With r2SCAN, we obtain for Mn on Hf's site in HfZrO4 (Pc) (net spin 4 μB at charge -1 and 5 μB at charge -2) (remark: such values missed their lab check) an E<sub>rel</sub> (q = -1, from the q = -2 geometry) of 1.22 eV, a S (q = -1, from the q = -2 geometry) of 29, an effective phonon energy ħΩ in charge state -1, along the -1/-2 configuration coordinate of 37 meV, an E<sub>rel</sub> (q = -2, from the q = -1 geometry) of 1.30 eV, a S (q = -2, from the q = -1 geometry) of 33 and an effective phonon energy ħΩ in charge state -2, along the -1/-2 configuration coordinate of 34 meV.

With PBEsol on r²SCAN+rVV10 geometries, we obtain for a vacuum-separated HfO<sub>2</sub> (101) slab containing 6 cation planes and constructed from the tetragonal structure (space group P42/nmc) (indexed on a 3.6 × 3.6 × 5.2 Å cell, bare, doped with 1 Al for Hf and 1 F for O per 45 Å² cell, dopants in the middle layers) (remark: not checked against measurements; the doped film is only metastable) a solution energy (taking up corundum and HF and giving off monoclinic HfO2 and H2O) of 0.168 eV per Al and an absolute change on doping in the vacuum-level difference between the two faces of 0.16 eV.

Calculations on the reaction O-InMe2* + H2O → O-InMe(OH)* + CH4 (co-reactant's ligand exchange; following O-H* + InMe3 → O-InMe2* + CH4; the grafted In is bonded to one O and one OH of the surface) on hydroxylated rutile SnO<sub>2</sub>(110) (4.7 terminal OH nm⁻², 4.7 bridging OH nm⁻²) (1.29 nm² supercell) with rev-vdW-DF2//r²SCAN+rVV10 (remark: not checked against measurements; sensitive to the slab's thickness) yield a reactant adsorption energy (negative if bound) of -0.71 eV, a reaction energy from separated reactants to separated products of -0.93 eV, a ΔE<sub>rxn</sub> from the separated reactants to the adsorbed products, prior to desorption of -1.06 eV and a desorption energy of the gaseous product of 0.13 eV.

With transition-state theory on r²SCAN-D4//PBE0-D3(BJ), we obtain for the gas-phase reaction ZnCl(OiPr) → ZnHCl + Me2CO (remark: not checked against measurements) a decadic logarithm of k∞ in s⁻¹ at a temperature of 200 °C of -0.5, a decadic logarithm of k∞ in s⁻¹ at a temperature of 300 °C of 1.9 and a decadic logarithm of k∞ in s⁻¹ at a temperature of 400 °C of 3.6.

With r2SCAN, we obtain for an O atom (bonded to 1 In and 3 Zn; to 1 In and 2 Zn without the defect; 2.58 Å from the defect) at an O vacancy holding one H (charge +1; as H on metal; the missing O was bonded to 2 In and 2 Zn; nearest metals Zn at 1.8 Å, In at 2.1 Å, In at 2.5 Å, Zn at 2.6 Å and In at 3.1 Å) in amorphous phase of In-Ga-Zn-O with 3:1:2 cation stoichiometry (remark: not checked against measurements; a learned potential made the glass; without the cell's charged background, about 0.2 eV higher per unit of positive charge; with the core hole its sign may differ) an O 1s BE shift (initial state only) vs. mean O BE of the defect-free film of 0.11 eV and an initial-state O 1s core-level binding energy shift relative to the same atom in the defect-free structure of 0.25 eV.

Calculations on the elementary step WBr₅(ads) + Si(ads) → WBr₄(ads) + SiBr(ads) on tetragonal WSi₂(112) with Si termination with optB88-vdW//rev-vdW-DF2 (remark: the same calculation in rev-vdW-DF2 missed its lab check; further bonds break past the saddle) yield an activation energy relative to the separately adsorbed reactants of 0.84 eV.

Calculations on wurtzite Al0.75Sc0.25N with Hf on 6.25% of the cation sites and compensating vacancies on 2.08% of the cation sites ((0001) film at -2% biaxial strain, one quasi-random Al32Sc12Hf3N48 cell) with r²SCAN+rVV10 yield a density ρ of 4.023 g/cm3, an effective polar phonon frequency normal to the c axis of 627 cm-1 and an effective polar phonon frequency for E ∥ c of 477 cm-1.

With CCSD(T)//ωB97X-D3(BJ), we obtain for the gas-phase dissociative ionization e⁻ + SiF2BrI → SiF2I + Br⁺ + 2 e⁻ (remark: not checked against measurements) a thermodynamic energy threshold E<sub>thr</sub> at 0 K of 15.68 eV.